Relaxed structures from a DFT study of NO adsorbed on Ru(0001) precovered with 2.9 PF3 per nm²

They can include metastable forms and reference structures, such as a clean host or a free molecule. Learned potentials proposed many of the starting structures, and made any amorphous part.

A slab (F9NOP3Ru64), relaxed in rev-vdW-DF2 with the first 32 atoms held:
78
Lattice="10.8425 0 0 -5.4212 9.3898 0 0 0 22.5" pbc="T T F"
Ru 0 1.565 6
Ru 2.711 1.565 6
Ru 5.421 1.565 6
Ru 8.132 1.565 6
Ru -1.355 3.912 6
Ru 1.355 3.912 6
Ru 4.066 3.912 6
Ru 6.777 3.912 6
Ru -2.711 6.26 6
Ru 0 6.26 6
Ru 2.711 6.26 6
Ru 5.421 6.26 6
Ru -4.066 8.607 6
Ru -1.355 8.607 6
Ru 1.355 8.607 6
Ru 4.066 8.607 6
Ru 1.355 0.783 8.138
Ru 4.066 0.783 8.138
Ru 6.777 0.783 8.138
Ru 9.487 0.783 8.138
Ru 0 3.13 8.138
Ru 2.711 3.13 8.138
Ru 5.421 3.13 8.138
Ru 8.132 3.13 8.138
Ru -1.355 5.477 8.138
Ru 1.355 5.477 8.138
Ru 4.066 5.477 8.138
Ru 6.777 5.477 8.138
Ru -2.711 7.825 8.138
Ru 0 7.825 8.138
Ru 2.711 7.825 8.138
Ru 5.421 7.825 8.138
Ru 2.719 1.55 10.252
Ru 0.012 1.556 10.262
Ru 5.427 1.553 10.26
Ru 8.137 1.567 10.261
Ru -1.355 3.91 10.266
Ru 1.37 3.921 10.268
Ru 4.057 3.917 10.27
Ru 6.787 3.911 10.266
Ru 0.008 6.246 10.263
Ru -2.701 6.25 10.265
Ru 2.719 6.253 10.272
Ru 5.428 6.254 10.264
Ru -4.063 8.612 10.257
Ru -1.349 8.615 10.259
Ru 1.364 8.598 10.284
Ru 4.071 8.599 10.286
Ru 1.36 0.781 12.319
Ru 4.069 0.781 12.323
Ru 6.795 0.758 12.326
Ru 9.476 0.758 12.326
Ru 2.713 3.073 12.315
Ru 8.136 3.133 12.324
Ru -1.345 5.473 12.32
Ru 6.767 5.473 12.321
Ru -0.018 7.844 12.317
Ru 5.445 7.844 12.322
Ru 0.008 3.134 12.433
Ru 5.416 3.128 12.432
Ru 1.316 5.472 12.408
Ru 4.107 5.477 12.404
Ru -2.711 7.822 12.435
Ru 2.713 7.888 12.408
N 2.704 6.269 13.657
P 5.502 3.025 14.638
P 0.021 3.123 14.641
P -2.7 7.806 14.641
O 2.679 6.294 14.88
F 4.964 1.738 15.388
F -0.644 1.923 15.428
F 1.401 3.134 15.414
F 6.906 3.112 15.367
F -0.672 4.298 15.44
F -3.435 6.642 15.419
F -1.325 7.733 15.417
F -3.324 9.016 15.446
F 4.752 4.098 15.517

A slab (F9NOP3Ru64), relaxed in rev-vdW-DF2 with the first 32 atoms held:
78
Lattice="10.8425 0 0 -5.4212 9.3898 0 0 0 22.5" pbc="T T F"
Ru 0 1.565 6
Ru 2.711 1.565 6
Ru 5.421 1.565 6
Ru 8.132 1.565 6
Ru -1.355 3.912 6
Ru 1.355 3.912 6
Ru 4.066 3.912 6
Ru 6.777 3.912 6
Ru -2.711 6.26 6
Ru 0 6.26 6
Ru 2.711 6.26 6
Ru 5.421 6.26 6
Ru -4.066 8.607 6
Ru -1.355 8.607 6
Ru 1.355 8.607 6
Ru 4.066 8.607 6
Ru 1.355 0.783 8.138
Ru 4.066 0.783 8.138
Ru 6.777 0.783 8.138
Ru 9.487 0.783 8.138
Ru 0 3.13 8.138
Ru 2.711 3.13 8.138
Ru 5.421 3.13 8.138
Ru 8.132 3.13 8.138
Ru -1.355 5.477 8.138
Ru 1.355 5.477 8.138
Ru 4.066 5.477 8.138
Ru 6.777 5.477 8.138
Ru -2.711 7.825 8.138
Ru 0 7.825 8.138
Ru 2.711 7.825 8.138
Ru 5.421 7.825 8.138
Ru 0 1.564 10.262
Ru 2.727 1.557 10.26
Ru 5.419 1.559 10.26
Ru 8.141 1.566 10.267
Ru -1.348 3.905 10.266
Ru 1.356 3.912 10.263
Ru 4.067 3.912 10.288
Ru 6.789 3.906 10.259
Ru -2.708 6.262 10.26
Ru 0.021 6.259 10.269
Ru 2.712 6.257 10.272
Ru 5.422 6.26 10.288
Ru -4.047 8.598 10.261
Ru -1.361 8.61 10.252
Ru 1.369 8.59 10.267
Ru 4.065 8.609 10.262
Ru 4.07 0.782 12.322
Ru 9.485 0.776 12.321
Ru 0.005 3.138 12.322
Ru 2.72 3.098 12.321
Ru 8.138 3.124 12.324
Ru 5.411 3.152 12.324
Ru 6.75 5.474 12.325
Ru -2.709 7.822 12.323
Ru -0.039 7.845 12.312
Ru 5.455 7.832 12.32
Ru 1.358 0.783 12.435
Ru 6.777 0.772 12.432
Ru 1.336 5.445 12.409
Ru 4.118 5.448 12.404
Ru -1.35 5.481 12.436
Ru 2.731 7.862 12.408
N 2.728 6.262 13.661
P 1.344 0.771 14.641
P 6.756 0.758 14.639
P -1.473 5.455 14.642
O 2.738 6.272 14.885
F 2.708 0.741 15.441
F 8.118 0.782 15.442
F 6.037 1.924 15.429
F 0.673 1.967 15.429
F -2.362 4.359 15.362
F -2.041 6.715 15.413
F 0.662 8.938 15.405
F -4.793 8.981 15.414
F -0.171 5.257 15.508

A slab (F9NOP3Ru64), relaxed in rev-vdW-DF2 with the first 32 atoms held:
78
Lattice="10.8425 0 0 -5.4212 9.3898 0 0 0 22.5" pbc="T T F"
Ru 0 1.565 6
Ru 2.711 1.565 6
Ru 5.421 1.565 6
Ru 8.132 1.565 6
Ru -1.355 3.912 6
Ru 1.355 3.912 6
Ru 4.066 3.912 6
Ru 6.777 3.912 6
Ru -2.711 6.26 6
Ru 0 6.26 6
Ru 2.711 6.26 6
Ru 5.421 6.26 6
Ru -4.066 8.607 6
Ru -1.355 8.607 6
Ru 1.355 8.607 6
Ru 4.066 8.607 6
Ru 1.355 0.783 8.138
Ru 4.066 0.783 8.138
Ru 6.777 0.783 8.138
Ru 9.487 0.783 8.138
Ru 0 3.13 8.138
Ru 2.711 3.13 8.138
Ru 5.421 3.13 8.138
Ru 8.132 3.13 8.138
Ru -1.355 5.477 8.138
Ru 1.355 5.477 8.138
Ru 4.066 5.477 8.138
Ru 6.777 5.477 8.138
Ru -2.711 7.825 8.138
Ru 0 7.825 8.138
Ru 2.711 7.825 8.138
Ru 5.421 7.825 8.138
Ru 6.784 3.894 10.248
Ru -4.053 8.593 10.248
Ru -0.001 1.563 10.258
Ru 2.721 1.553 10.257
Ru 5.421 1.561 10.268
Ru 8.143 1.564 10.27
Ru -1.355 3.913 10.28
Ru 1.361 3.907 10.269
Ru 4.071 3.916 10.281
Ru -2.696 6.264 10.26
Ru 0.014 6.253 10.29
Ru 2.718 6.258 10.272
Ru 5.415 6.265 10.267
Ru -1.361 8.615 10.266
Ru 1.369 8.588 10.26
Ru 4.066 8.605 10.276
Ru 4.066 0.782 12.319
Ru 9.483 0.773 12.323
Ru 2.728 3.098 12.319
Ru 5.397 3.137 12.32
Ru 8.154 3.127 12.326
Ru -0.009 3.151 12.325
Ru -1.325 5.478 12.328
Ru -2.687 7.822 12.324
Ru -0.045 7.829 12.319
Ru 5.444 7.848 12.316
Ru 1.355 0.775 12.44
Ru 6.776 0.772 12.437
Ru 1.312 5.439 12.414
Ru 4.099 5.444 12.395
Ru 6.777 5.475 12.434
Ru 2.724 7.861 12.412
N 2.719 6.242 13.657
P 1.381 0.836 14.644
P 6.679 0.818 14.643
P 6.767 5.538 14.637
O 2.736 6.227 14.881
F 5.406 1.425 15.363
F 1.788 2.172 15.386
F -2.712 5.635 15.432
F 6.016 6.717 15.379
F -3.088 9.253 15.45
F 0.056 0.547 15.456
F 7.774 1.619 15.455
F 6.137 4.347 15.464
F 1.325 8.866 15.469

A slab (F9NOP3Ru64), relaxed in rev-vdW-DF2 with the first 32 atoms held:
78
Lattice="10.8425 0 0 -5.4212 9.3898 0 0 0 22.5" pbc="T T F"
Ru 0 1.565 6
Ru 2.711 1.565 6
Ru 5.421 1.565 6
Ru 8.132 1.565 6
Ru -1.355 3.912 6
Ru 1.355 3.912 6
Ru 4.066 3.912 6
Ru 6.777 3.912 6
Ru -2.711 6.26 6
Ru 0 6.26 6
Ru 2.711 6.26 6
Ru 5.421 6.26 6
Ru -4.066 8.607 6
Ru -1.355 8.607 6
Ru 1.355 8.607 6
Ru 4.066 8.607 6
Ru 1.355 0.783 8.138
Ru 4.066 0.783 8.138
Ru 6.777 0.783 8.138
Ru 9.487 0.783 8.138
Ru 0 3.13 8.138
Ru 2.711 3.13 8.138
Ru 5.421 3.13 8.138
Ru 8.132 3.13 8.138
Ru -1.355 5.477 8.138
Ru 1.355 5.477 8.138
Ru 4.066 5.477 8.138
Ru 6.777 5.477 8.138
Ru -2.711 7.825 8.138
Ru 0 7.825 8.138
Ru 2.711 7.825 8.138
Ru 5.421 7.825 8.138
Ru -2.69 6.266 10.25
Ru 0.015 1.565 10.255
Ru 2.717 1.554 10.276
Ru 5.426 1.551 10.275
Ru 8.132 1.565 10.268
Ru -1.355 3.905 10.268
Ru 1.366 3.915 10.283
Ru 4.073 3.917 10.267
Ru 6.788 3.904 10.255
Ru 0.008 6.25 10.272
Ru 2.715 6.259 10.272
Ru 5.416 6.26 10.265
Ru -4.055 8.602 10.264
Ru -1.366 8.609 10.258
Ru 1.378 8.604 10.258
Ru 4.066 8.591 10.274
Ru 1.375 0.776 12.319
Ru 4.064 0.806 12.32
Ru 6.784 0.786 12.324
Ru 2.718 3.084 12.323
Ru 5.411 3.117 12.319
Ru 8.131 3.13 12.319
Ru 0.017 3.158 12.327
Ru -1.331 5.449 12.326
Ru -2.727 7.84 12.321
Ru 5.467 7.851 12.314
Ru 9.494 0.783 12.438
Ru 1.319 5.445 12.408
Ru 4.103 5.44 12.395
Ru 6.782 5.48 12.43
Ru -0.034 7.847 12.439
Ru 2.708 7.854 12.406
N 2.743 6.232 13.654
P 9.524 0.914 14.644
P 6.732 5.452 14.636
P -0.23 7.96 14.642
O 2.758 6.231 14.88
F -1.577 8.489 15.293
F -0.071 1.553 15.379
F 8.406 1.75 15.39
F 5.971 4.291 15.393
F 6.096 6.668 15.421
F -2.759 5.367 15.454
F -0.097 6.652 15.509
F 0.76 8.871 15.472
F 4.003 8.996 15.516

A slab (F9NOP3Ru64), relaxed in rev-vdW-DF2 with the first 32 atoms held:
78
Lattice="10.8425 0 0 -5.4212 9.3898 0 0 0 22.5" pbc="T T F"
Ru 0 1.565 6
Ru 2.711 1.565 6
Ru 5.421 1.565 6
Ru 8.132 1.565 6
Ru -1.355 3.912 6
Ru 1.355 3.912 6
Ru 4.066 3.912 6
Ru 6.777 3.912 6
Ru -2.711 6.26 6
Ru 0 6.26 6
Ru 2.711 6.26 6
Ru 5.421 6.26 6
Ru -4.066 8.607 6
Ru -1.355 8.607 6
Ru 1.355 8.607 6
Ru 4.066 8.607 6
Ru 1.355 0.783 8.138
Ru 4.066 0.783 8.138
Ru 6.777 0.783 8.138
Ru 9.487 0.783 8.138
Ru 0 3.13 8.138
Ru 2.711 3.13 8.138
Ru 5.421 3.13 8.138
Ru 8.132 3.13 8.138
Ru -1.355 5.477 8.138
Ru 1.355 5.477 8.138
Ru 4.066 5.477 8.138
Ru 6.777 5.477 8.138
Ru -2.711 7.825 8.138
Ru 0 7.825 8.138
Ru 2.711 7.825 8.138
Ru 5.421 7.825 8.138
Ru -0.009 1.57 10.249
Ru 2.722 1.563 10.269
Ru 5.433 1.556 10.272
Ru 8.138 1.555 10.268
Ru -1.342 3.91 10.268
Ru 1.367 3.907 10.274
Ru 4.075 3.903 10.267
Ru 6.766 3.919 10.25
Ru -2.699 6.254 10.271
Ru 0.007 6.266 10.271
Ru 2.699 6.265 10.25
Ru 5.433 6.258 10.268
Ru -4.056 8.597 10.268
Ru -1.351 8.606 10.254
Ru 1.354 8.598 10.272
Ru 4.077 8.601 10.275
Ru 4.08 0.81 12.321
Ru 6.783 0.786 12.321
Ru 9.478 0.762 12.323
Ru 0.013 3.148 12.323
Ru 2.713 3.129 12.321
Ru 5.412 3.112 12.323
Ru 1.344 5.447 12.321
Ru -1.352 5.473 12.32
Ru 6.789 5.496 12.324
Ru -2.728 7.8 12.321
Ru 2.729 7.849 12.32
Ru 5.427 7.82 12.321
Ru 1.349 0.784 12.437
Ru 8.127 3.134 12.435
Ru 4.061 5.479 12.436
Ru -0.002 7.829 12.598
N 0.002 7.818 14.365
P 1.398 0.76 14.638
P 8.134 3.134 14.635
P 4.021 5.506 14.638
F 2.742 0.371 15.386
F 8.812 1.939 15.424
F 6.768 3.14 15.437
F 3.688 4.184 15.441
F -2.01 4.314 15.427
F 5.319 5.913 15.447
F 3.009 6.459 15.402
F -4.98 9.182 15.445
F 1.094 2.077 15.459
O 0.014 7.806 15.53
